Computed values

Crystal & System & Functional & Remark & Result \\
\hline
the reaction Ni(cyclo[CCHCHCHCH])(Cp)* → Ni(Cp)* + cyclo[CCHCHCHCH]* on Si-terminated NiSi2(111) & - & rev-vdW-DF2 & this method missed its lab check & activation energy from the adsorbed reactant 0.23 eV \\
c-[C(C)CCHCHCHCH]* → CCHCHCHCHCC* on Ru(10$\bar{1}$5) & - & RPBE//rev-vdW-DF2 & - & activation energy from the adsorbed reactant 0.83 eV \\
Ir(PF$_3$)$_3$ dissociation into Ir(PF$_3$)$_2$ and PF$_3$ on the Si-terminated (011) surface of IrSi (lattice axes b < a < c) & - & optB88-vdW//rev-vdW-DF2 & the same calculation in rev-vdW-DF2 missed its lab check; the saddle has no imaginary mode on a rigid slab & activation energy from the adsorbed reactant 0.74 eV \\
elementary step C$_2$H$_2$_ad → 2 CH_ad on Rh(111) with a Zn precoverage of 15.9 × 10¹⁴ atoms/cm² & lateral cell area: 1.01 nm² & r²SCAN+rVV10//rev-vdW-DF2 & the same calculation in rev-vdW-DF2 missed its lab check on clean surfaces' barriers; the saddle has no imaginary mode on a rigid slab; the slab's lower magnetic state isn't used & activation energy from the adsorbed reactant 2.34 eV; E$_a$,rev (from separately adsorbed products) 0.29 eV; E$_{TS}$ − E(gas-phase reactant) 1.41 eV \\
reaction Al(acac)(CH3)* → Al(acac)* + CH3* on Al-terminated θ-CuAl2(001) precovered with 10.9 O per nm² & 1.46 nm² cell, acac: acetylacetonate & RPBE//rev-vdW-DF2 & the surface itself rearranges; the layer rearranges into a lower form than its reference; the layer has a lower arrangement that the search missed; the barrier may be too high, as the path starts above the reactants' lowest state; counts from the reactant's rearranged layer; the top may be too high, as its layer is in a higher form than the reactant's; may include a further rebuilding of the surface; the path may rise further; only an estimate, as no saddle converged & activation energy from the adsorbed reactant 3.14 eV \\
Co(CH$_2$CCH$_2$)(CO)$_2$* fragmentation step giving Co(CO)$_2$* + CH$_2$CCH$_2$* on an Co(0001) slab & - & r²SCAN+rVV10//rev-vdW-DF2 & the same calculation in rev-vdW-DF2 missed its lab check; its magnetic state may differ from rev-vdW-DF2's & activation energy from the adsorbed reactant 0.35 eV \\
SiBr$_2$(CH$_3$)$_2$* fragmentation step giving SiBr$_2$CH$_3$* + CH$_3$* on an Mo(110) slab & - & rev-vdW-DF2 & this method missed its lab check; the path may rise further; only an estimate, as no saddle converged; further bonds break past the saddle & activation energy from the adsorbed reactant 0.13 eV; E$_{TS}$ − E(gas-phase reactant) -0.82 eV \\
Al/Sc-terminated Al$_3$Sc(111): AlH(N(CH$_3$)$_3$)* -> AlH* + N(CH$_3$)$_3$* & - & optB88-vdW//rev-vdW-DF2 & the same calculation in rev-vdW-DF2 missed its lab check & activation energy from the adsorbed reactant 0.54 eV \\
the reaction IrO(CH2CHCHCH2)* → Ir(CH2CHCHCH2)* + O* on Ir(111) & - & RPBE//rev-vdW-DF2 & - & activation energy from the adsorbed reactant 0.32 eV \\
loss of a C atom from CH$_2$C* to the Ni(111) surface, leaving CH$_2$* + C* & - & RPBE//rev-vdW-DF2 & - & activation energy from the adsorbed reactant 1.76 eV \\
the reaction MoNCl4* → MoNCl3* + Cl* on Mo/N-terminated β-Mo2N(001) & - & r²SCAN+rVV10//rev-vdW-DF2 & the same calculation in rev-vdW-DF2 missed its lab check & activation energy from the adsorbed reactant 0.73 eV \\
elementary step SiFI$_2$* + * → SiFI* + I* on C54-TiSi$_2$(111) with Si termination & - & optB88-vdW//rev-vdW-DF2 & the same calculation in rev-vdW-DF2 missed its lab check & activation energy from the adsorbed reactant 0.09 eV \\
the reaction SiI3OC(CH3)(CHC(CH3)(O))* → SiI2OC(CH3)(CHC(CH3)(O))* + I* on Co/Si-terminated CoSi(100) & - & r²SCAN+rVV10//rev-vdW-DF2 & the same calculation in rev-vdW-DF2 missed its lab check; a lower, chelated state may have been missed; the slab's lower magnetic state isn't used & activation energy from the adsorbed reactant 0.33 eV \\
reaction Ti(CH3NCH2)(N(CH3)2)* → Ti(N(CH3)2)* + CH3NCH2* on Al-terminated Al3Ti(110) & - & optB88-vdW//rev-vdW-DF2 & the same calculation in rev-vdW-DF2 missed its lab check; the program warned about an electronic state & activation energy from the adsorbed reactant 1.57 eV \\
reaction Ru(acac)2(CO)* → Ru(acac)2* + CO* on Al-terminated RuAl(100) & acac: acetylacetonate & RPBE//rev-vdW-DF2 & the saddle has no imaginary mode on a rigid slab & activation energy from the adsorbed reactant 1.86 eV \\
CH$_3$C(CH$_2$)(CH$_3$)N* dissociation to CH$_3$C(CH$_3$)N* + CH$_2$* on TaSi$_2$(10$\bar{1}$2)-Si & - & r²SCAN+rVV10//rev-vdW-DF2 & the same calculation in rev-vdW-DF2 missed its lab check; the barrier may be far too high, as the path may not begin at the reactant's lowest pose & activation energy from the adsorbed reactant 1.43 eV \\
the reaction Ru(C6H6)(chd)* → Ru(cyclo[CCHCHCHCHCH])(chd)* + H* on Ru/Si-terminated CsCl-type RuSi(110) & chd: 1,3-cyclohexadiene & r²SCAN+rVV10//rev-vdW-DF2 & the same calculation in rev-vdW-DF2 missed its lab check; the barrier may be too low, as DFT didn't follow the whole path & activation energy from the adsorbed reactant 0.49 eV; E$_{TS}$ − E(gas-phase reactant) -0.51 eV \\
dissociation of adsorbed SiF$_2$ into adsorbed SiF and an adsorbed F atom on Si-terminated PtSi(011) (axes b < a < c) & - & rev-vdW-DF2 & this method missed its lab check & activation energy from the adsorbed reactant 0.69 eV; E$_{TS}$ − E(gas-phase reactant) -1.22 eV \\
the reaction Sc(CH3NC(CH3)NCH2)(Me-amd)* → Sc(Me-amd)* + CH3NC(CH3)NCH2* on Sc/Si-terminated ScSi(010) (axes c < a < b) & Me-amd: N,N'-dimethylacetamidinate & optB88-vdW//rev-vdW-DF2 & the same calculation in rev-vdW-DF2 missed its lab check; the program warned about an electronic state & activation energy from the adsorbed reactant 2.10 eV \\
reaction Mo((CH3)3CN)2(N(CH3)2)2* → Mo(CH3C(CH2)(CH3)N)((CH3)3CN)(N(CH3)2)2* + H* on Si-terminated hexagonal MoSi2(10-11) & - & rev-vdW-DF2 & this method missed its lab check; a lower path, on which other bonds change too, may exist & activation energy from the adsorbed reactant 1.56 eV; E$_{TS}$ − E(gas-phase reactant) -0.79 eV \\
the reaction AlH2(CH3O)* → AlH2* + CH3O* on Al-terminated Al3Ta(110) & - & rev-vdW-DF2 & this method missed its lab check; the top lies below the separated reactants or products & activation energy from the adsorbed reactant 0.47 eV; E$_{TS}$ − E(gas-phase reactant) -2.02 eV \\
PO* dissociation to O* and P* on the Si-terminated CoSi$_2$(111) surface & - & RPBE//rev-vdW-DF2 & - & activation energy from the adsorbed reactant 0.91 eV \\
the reaction cyclo[C(CH2CH3)(SiCl)CHCHCHCH]* → cyclo[C(CH2CH3)(Si)CHCHCHCH]* + Cl* on Ni/Si-terminated NiSi(010) (axes b < a < c) & - & r²SCAN+rVV10//rev-vdW-DF2 & the same calculation in rev-vdW-DF2 missed its lab check & activation energy from the adsorbed reactant 0.32 eV \\
decomposition of adsorbed SiHCl$_2$ to adsorbed SiHCl and adsorbed Cl on silicon-terminated TiSi(210) (indexed with b < c < a) & - & RPBE//rev-vdW-DF2 & - & activation energy from the adsorbed reactant 0.16 eV \\